First-principles data

| compound | space group | theory | result |
|---|---|---|---|
| Sc6AlSb2 | P-62m, no. 189 | r2SCAN | mean Bader charge on scandium atoms 1.23 e; mean Bader charge on aluminum atoms -2.86 e; mean Bader charge on antimony atoms -2.27 e |
| Ba3Mg2Au4 | C2/m, no. 12 | r2SCAN | mean Bader charge on barium atoms 1.25 e; mean Bader charge on magnesium atoms 1.37 e; mean Bader charge on gold atoms -1.62 e |
| Hf6Co5Ni | Immm, no. 71 | r2SCAN | mean Bader charge on hafnium atoms 1.37 e; mean Bader charge on cobalt atoms -1.36 e; mean Bader charge on nickel atoms -1.39 e |
| In6GaBi4 | P-6m2, no. 187 | r2SCAN+rVV10 | mean Bader charge on indium atoms 0.14 e; mean Bader charge on gallium atoms -0.05 e; mean Bader charge on bismuth atoms -0.19 e |